At the HSE06 level, Ba₄SrTe₅ in R3̄m (uniaxial strain ε = +3.6% along [0001]) shows a lowest zone-center optical phonon frequency (negative if imaginary) of 32.87 cm⁻¹.

According to HSE06, LiFeHf₂O₆ in R3 (using the LiFeTi₂O₆ cell parameters) has a lowest zone-center optical phonon frequency (negative if imaginary) of 140.1 cm⁻¹.

At the PET-MAD-S 1.6 (machine-learned potential) level, AgSbF₆ in R3̄ (P = 3 GPa) shows a lowest zone-center optical phonon frequency (negative if imaginary) of 85.93 cm⁻¹.

According to CHGNet 0.3.0 (machine-learned potential), ScFeO₃ in R3̄c has a lowest zone-center optical phonon frequency (negative if imaginary) of -257.0 cm⁻¹.

At the HSE06 level, CuGaI₄ in I4̄ (P = 0.5 GPa) shows a lowest zone-center optical phonon frequency (negative if imaginary) of 36.76 cm⁻¹.

At the PBEsol level, ZrTiGe2O8 in Immm (at 2.5 GPa) shows a lowest zone-center optical phonon frequency (negative if imaginary) of 50.35 cm⁻¹.

At the optB86b-vdW level, BSi₂As in I4̄2d ((001) in-plane biaxial strain of +1.5%) shows a lowest zone-center optical phonon frequency (negative if imaginary) of 145.5 cm⁻¹.

At the PBEsol level, hexagonal close-packed Ir ((112̄0) biaxial strain, ε∥ = +3.6%, ε⊥ = 0) shows a lowest zone-center optical phonon frequency (negative if imaginary) of 104.0 cm⁻¹.

According to PBEsol, Hg₂Mg₂Se₃Te in P4̄m2 has a lowest zone-center optical phonon frequency (negative if imaginary) of 15.34 cm⁻¹.

According to SevenNet-l3i5 (machine-learned potential), wadsleyite (Mg2SiO4) in Imma has a lowest zone-center optical phonon frequency (negative if imaginary) of 173.9 cm⁻¹.

According to r²SCAN, AgAl₅ in Pmmm has a lowest zone-center optical phonon frequency (negative if imaginary) of 84.79 cm⁻¹.

According to PET-OMat-S (machine-learned potential), Bi₂O₂Se in I4/mmm ((100) in-plane biaxial strain of +3%) has a lowest zone-center optical phonon frequency (negative if imaginary) of -50.13 cm⁻¹.

At the HSE06 level, Pd4GeSi in P4mm shows a lowest zone-center optical phonon frequency (negative if imaginary) of 67.15 cm⁻¹.

According to r²SCAN, wurtzite BP ((112̄0) in-plane biaxial strain of +2.25%) has a lowest zone-center optical phonon frequency (negative if imaginary) of 226.2 cm⁻¹.

At the PBEsol level, Rb₃Al₂GaBi₃H₃ in R3 (uniaxial strain ε = +1% along [11̄00]) shows a lowest zone-center optical phonon frequency (negative if imaginary) of 45.65 cm⁻¹.

According to r²SCAN, In5Al2As4P3 in R3m has a lowest zone-center optical phonon frequency (negative if imaginary) of 29.64 cm⁻¹.